Simulation summary

Within PBEsol, NiGa4 in P3121 is found to have a density of states within about 0.4 eV of the Fermi level of 0.391 states/eV per atom.
Within PBEsol+DMFT, Sr2TaNbN2O4 in I4 is found to have a largest lasting moment of a d shell in the paramagnet of 0.000 μB and a largest instantaneous moment of a d shell of 1.457 μB.
Within r2SCAN, NiMoO3 in R-3 is found to have a formation energy of -1.63 eV per atom.
Within BEEF-vdW, ZrTaCrC in P6̄m2, No. 187 is found to have a formation energy of -0.05 eV per atom.